At the r²SCAN level, the (201) surface of AlZn3CuPt9Ni2 (P4/mmm) shows an E_surf of 1.8 J/m².

At the r²SCAN level, the (110) surface of CuNiP6 (Pn-3) (spin polarization neglected) shows an E_surf of 0.7 J/m².

According to r²SCAN, the (001) surface of AgCsTe (Pmma) has an E_surf of 0.1 J/m².

At the r²SCAN level, the (10-17) surface of CdAgBr3 (R-3) (remark: perhaps lowered by a distortion) shows an E_surf of 0.1 J/m².

At the r²SCAN+rVV10 level, the (02-1) surface of SF8 (P-1) (remark: perhaps lowered by a distortion) shows an E_surf of 0.1 J/m².

According to r²SCAN, the (123) surface of ordered In0.5Al0.5Cl2 (I41/a) (remark: perhaps lowered by a distortion) has an E_surf of 0.1 J/m².

At the r²SCAN level, the (021) surface of Sn12Au3Pd8Ir (P2/m) shows an E_surf of 1.0 J/m².

At the r²SCAN level, the (11-22) surface of Sn3Th3Sr2C (P63/mcm) shows an E_surf of 0.9 J/m².

According to r²SCAN, the (111) surface of Tl2Be15Ge15P32 (P-4) has an E_surf of 1.1 J/m².

According to r²SCAN+rVV10, the (10-2) surface of CdMgSb4SiBr8 (Cm) (remark: may be polar) has an E_surf of 0.2 J/m².

At the r²SCAN+rVV10 level, the (0001) surface of TiTe2 (R-3m) shows an E_surf of 0.2 J/m².

According to r²SCAN, the (4-1-32) surface of Ni6Co6MnB (R-3) has an E_surf of 2.2 J/m².